HSE06 run on cubic PtCu3 (space group Pm-3m), geometry optimized at the r²SCAN level finished: ρ₀λ product (constant mean free path approximation) = 9.48 ×10⁻¹⁶ Ω m²
r²SCAN run on tetragonal dititanium nitride (space group P42/mnm), diffusion of interstitial Ru (remark: not checked against measurements; a lower, disordered structure isn't counted) finished: energy barrier for migration parallel to [001] = 0.23 eV, migration barrier in all three dimensions = 2.13 eV, dissolution energy of Ru at the rate-limiting saddle point (reference: bulk ruthenium) = 4.59 eV
r2SCAN+rVV10 run on Sc adatom on pristine freestanding monolayer h-BN, saddle-point geometry for through-sheet diffusion finished: deformation energy of the sheet = 13.01 eV
HSE06 (partly with r2SCAN force constants) + T-matrix and Boltzmann transport run on silicon, Fe in an interstitial position (Fe_i), charge-neutral, N↑ − N↓ = 2 (remark: the same calculation in r2SCAN missed its lab check; leaves out scattering by the defect's spin or reorientation; from a small supercell, whose images affect the defect strongly) finished: defect density threshold for 10% suppression of κph at room temperature = 7.8e+18 cm⁻³, defect density threshold for 50% suppression of κph at room temperature = 1.4e+20 cm⁻³
HSE06 on r2SCAN+rVV10 geometries run on O-deficient, Sc-doped monoclinic Hf0.5Zr0.5O2 (P21/c), 6.25% of cation sites holding Sc and 1.56% of O sites empty for charge neutrality, epitaxial constraint: polar phase (001), biaxial strain -3%, orientation of lowest energy for this phase, 1 SQS, Hf15Zr15Sc2O63 (remark: not checked against measurements) finished: energy difference from the polar Pca2_1 film, E − E_film(Pca2_1) = -50.2 meV per formula unit
r2SCAN+rVV10 run on tetragonal (P42/nmc) Hf0.5Zr0.5O2 with Gd on 12.5% of the cation sites and Nb on 12.5% of the cation sites, stress-free, one quasi-random Hf12Zr12Gd4Nb4O64 cell (remark: not checked against measurements) finished: ε∞ (mean) = 4.98
rev-vdW-DF2 run on Mo-doped Nb(110) (one substitutional Mo in the topmost layer) finished: height of Mo relative to the top atomic plane of the clean surface = -0.13 angstrom, Mo displacement from the ideal lattice site = 0.14 angstrom, d_min(Mo–Nb) = 2.67 angstrom, partial charge on Mo from Bader analysis = -0.57 e, Δr_max (host atoms) = 0.06 angstrom
transition-state theory on HSE06-D3(BJ)//r2SCAN+rVV10 run on amorphous HfO2 with 6.7 OH per nm², reaction O-H* + Hf(NMe2)4 → O-Hf(NMe2)3* + HNMe2 (Hf(NMe2)4 = tetrakis(dimethylamido)hafnium) at a full inhibitor layer of pyrrole (bound by pyrrole + OH* → C4H4N* + H2O; 3.3 per nm²), less one molecule per cell,, 1.19 nm² cell, gas at 10 Pa (remark: not checked against measurements; from a constrained structure, not a true saddle; one patch of a glass that a learned potential made; the top may be a constrained point on the way into the layer; with estimated vibrations) finished: log10 of the net rate per site in s⁻¹ at 150 °C, ignoring competing reactions = 2.5, log10 of the net rate per site in s⁻¹ at 250 °C, ignoring competing reactions = 1.1, log10 of the net rate per site in s⁻¹ at 350 °C, ignoring competing reactions = -0.3
optB88-vdW//rev-vdW-DF2 run on Ru(acac)3 adsorbate on the (0001) face of Ru bearing an adlayer of 15.7 silicon atoms per square nanometer, 1.59 nm² cell, acac: acetylacetonate (remark: the same calculation in rev-vdW-DF2 missed its lab check on clean surfaces; the search may have missed a lower arrangement of the layer; it binds differently on the clean surface) finished: change in adsorption energy relative to the clean surface (positive = weaker binding) = 1.84 eV
HISS run on hydrogen interstitial near the heterointerface of an amorphous Al2O3 film on amorphous InGa3Zn2O8, host a-Al2O3, depth from interface 1: 2.6 Å, bonded neighbors: 1 O at q = +1, 1 Al at q = -1 (remark: one site in one model; the same calculation in HSE06 missed its lab check) finished: Hubbard U of the defect level, U_eff, with q = 0 as the middle charge state = -3.54 eV
rev-vdW-DF2 run on adlayer of CH on the Si termination of NiSi2(111), simulation cell of 1.15 nm² in the surface plane (remark: not checked against measurements; the surface itself rearranges) finished: average formation energy per adsorbed species at 5.2 per square nanometre, relative to CH4 and H2 in the gas phase = 1.60 eV, average formation energy per adsorbed species at 9.5 per square nanometre, relative to CH4 and H2 in the gas phase = 1.64 eV, average formation energy per adsorbed species at 10.4 per square nanometre, relative to CH4 and H2 in the gas phase = 1.72 eV
r2SCAN+rVV10//rev-vdW-DF2 run on Ti(N(CH3)2)4 adsorbed on Si/Ti-terminated C54-TiSi2(131) (axes a < b < c) (remark: the same calculation in rev-vdW-DF2 missed its lab check on binding energies; some starts fell apart, so it may be short-lived) finished: ΔG_ads (harmonic approximation, 200 °C, 10 Pa) = -1.05 eV, ΔG_ads (harmonic approximation, 300 °C, 10 Pa) = -0.64 eV, ΔG_ads (harmonic approximation, 400 °C, 10 Pa) = -0.24 eV
PBEsol ΔSCF on r2SCAN geometries run on α-aluminum oxide (space group R-3c), Rh in an interstitial position (Rh_i), charge +3, atom: Rh with 6 O at 1.95 to 2.06 Å and 1 Al at 2.25 Å, part of the defect (remark: such values missed their lab check, which had only other elements) finished: Rh 3d XPS chemical shift vs. Rh on the Al site (q = 0) = 1.78 eV
RPBE//rev-vdW-DF2 run on AlI2 adsorbate on Al3Ti(110), Al-terminated (remark: the same calculation in rev-vdW-DF2 missed its lab check) finished: energy of formation from Al(s), HI(g) and H2(g) = -2.91 eV
rev-vdW-DF2 run on CH3CCH adsorbate on TaSi2(10-12), Si-terminated (remark: this method missed its lab check) finished: adsorption energy, with more negative values meaning stronger binding = -2.51 eV, ΔEf [CH4(g)/H2(g) reference] = 2.33 eV
B2GP-PLYP-D3(BJ)//ωB97X-D3(BJ) run on the gas-phase dissociative electron attachment e⁻ + InF3(C2H4) → InF3⁻ + C2H4 (remark: not checked against measurements) finished: thermodynamic threshold energy at 0 K = -1.71 eV